| Formula | Method | Remark | Result |
|---|---|---|---|
| N-terminated diamond(111)/ScB12 interface | r²SCAN with HSE06 band edges | this method failed its lab check | electron barrier 2.98 eV; hole barrier 2.32 eV |
| Fm-3m HfN(100) on F-43m LiZnN(100) | r²SCAN+rVV10 with HSE06 band edges | this method failed a lab check: a barrier's change between two metals on one substrate | electron barrier 0.15 eV; hole barrier 1.75 eV |
| P63/mmc Hf(0001)/P63mc Al4SiC4(10-10) interface | r²SCAN+rVV10 with HSE06 band edges | this method failed a lab check: a barrier's change between two metals on one substrate | electron barrier 0.76 eV; hole barrier 1.18 eV |
| AlGaAs2(110)/RhPb interface | r²SCAN with HSE06 band edges | this method failed its lab check | electron barrier 0.96 eV; hole barrier 0.78 eV |
| P6/mmm YGa2(10-11) on P63/m Si3N4(10-10) | r²SCAN+rVV10 with HSE06 band edges | this method failed a lab check: a barrier's change between two metals on one substrate | electron barrier 3.06 eV; hole barrier 2.73 eV |
| Si(001)/Ta5Si3 interface, with Zn segregation | r²SCAN with HSE06 band edges | this method failed its lab check | electron barrier 0.49 eV; hole barrier 0.63 eV |
| Al0.5Si0.5O1.5N0.17 on a 4H-SiC substrate | r²SCAN with hybrid band edges | a learned potential made the glass; this method failed a lab check: barrier for electrons | electron barrier 1.716 eV |
| I4/mcm CoSn2(100)/Fm-3m HfO2(111) interface | r²SCAN+rVV10 with HSE06 band edges | this method failed a lab check: a barrier's change between two metals on one substrate | electron barrier 1.86 eV; hole barrier 3.57 eV |